{"formula": "Fe2Al3Si", "sg": "Fd-3m", "case": "Ge replacing Al, 1/12 substitution", "xc": "OFR2", "electronic DOS in a window of about ±0.4 eV centered on the Fermi energy [states/eV per atom]": 0.560}
{"formula": "Cu4Zn2SiGeSe8", "sg": "Amm2", "xc": "PET-OMAD-S+D3(BJ) (machine-learned potential)", "transverse wave speed c_T in a polycrystalline solid [km/s]": 2.185, "Debye temperature Θ_D from the average sound velocity [K]": 267.6}
{"formula": "La4O", "sg": "R-3m", "case": "Cl replacing O, 1/7 substitution", "xc": "PBEsol", "electronic DOS in a window of about ±0.4 eV centered on the Fermi energy [states/eV per atom]": 1.086}
{"formula": "Fe4Pt3Pd2", "sg": "C2/m", "case": "(001) surface, 15.3 Å film", "xc": "PBEsol", "electron work function [eV]": 5.0}
{"formula": "Li3AlGa2O6", "sg": "Cm", "xc": "MACE-MPA-0 (machine-learned potential)", "polycrystalline shear modulus in the Voigt-Reuss-Hill approximation [GPa]": 40.99, "Young's modulus (Voigt–Reuss–Hill average) [GPa]": 105.8, "max. Γ phonon freq. (computed cell) [cm⁻¹]": 835.9, "energy relative to the composition-weighted average of LiAlO2 and LiGaO2 in their R3m forms [meV atom⁻¹]": -4.983, "isotropic Poisson ratio (VRH)": 0.291, "polycrystalline longitudinal sound velocity [km/s]": 6.244}
{"formula": "Cr4SbSe8", "sg": "R-3m", "case": "S replacing Se (3-fold site), 1/16 substitution", "xc": "r2SCAN", "electronic DOS in a window of about ±0.4 eV centered on the Fermi energy [states/eV per atom]": 0.348, "spin polarization near the Fermi level [%]": 77.86, "net spin magnetisation per cell [μ_B]": 22.16, "max. atomic spin moment m_s [μ_B]": 3.258}
{"formula": "potassium manganese trifluoride", "case": "thin (100)-oriented layer, ca. 9 Å thick, outermost fluorine exchanged for bromine", "xc": "HSE12", "IP [eV]": 7.6}
{"formula": "A15 V3Al", "case": "In replacing Al, 12.5% In-doped", "xc": "LDA", "electronic DOS in a window of about ±0.4 eV centered on the Fermi energy [states/eV per atom]": 1.465}
{"formula": "Hf3Pt2PdZnIn2", "sg": "Amm2", "case": "(010) facet, 12.9 Å slab", "xc": "r2SCAN+SOC", "computed energy gap [eV]": 0.0}
{"formula": "Hf4NbCN4", "sg": "R3m", "case": "neutral H interstitial, 30-atom supercell, elemental reference states", "xc": "r2SCAN+SOC", "remark": "doubtful: it includes the strain energy of another functional's geometry", "E_f [eV]": 1.4}
{"formula": "YSc3Zn8", "sg": "P3m1", "case": "neutral Zn vacancy (site 2 of 4), 36-atom supercell, elemental reference states", "xc": "LDA", "remark": "doubtful: it includes the strain energy of another functional's geometry", "E_f [eV]": 2.3}
{"formula": "HfTaIr6", "sg": "Fm-3m", "xc": "AM05", "electronic DOS in a window of about ±0.4 eV centered on the Fermi energy [states/eV per atom]": 0.554}
{"formula": "Zr2PdSi2", "sg": "Immm", "xc": "HSE06", "electronic DOS in a window of about ±0.2 eV centered on the Fermi energy [states/eV per atom]": 0.444}
{"formula": "Na5GaGe2", "sg": "P21/m", "case": "(001) facet, 8.1 Å slab", "xc": "HISS", "computed energy gap [eV]": 0.7}
{"formula": "strontium indium sulfide", "sg": "I422", "xc": "r2SCAN+D3(BJ)", "onset of the high-absorption region (α ≥ 10/μm) [eV]": 3.617, "spectral reflectance at 589 nm [%]": 18.10, "index of refraction n for 589 nm light": 2.481, "k (589 nm)": 0.000, "index of refraction n for 193 nm light": 2.452, "k (193 nm)": 1.940}
{"formula": "thallium monotelluride", "sg": "C2/c", "case": "Cd replacing Tl, 1/16 substitution", "xc": "HSE06", "remark": "doubtful", "electronic DOS in a window of about ±0.4 eV centered on the Fermi energy [states/eV per atom]": 0.127}